When unstrained MgSiO3 (enstatite, Pbca) is measured, the band gap is 8.8 eV (300 K, normal-incidence specular reflectance). At the HSE06@PBE level, akimotoite (magnesium metasilicate) (R-3) (+2% uniaxial strain along [0001]) shows a computed band gap of 7.84 eV.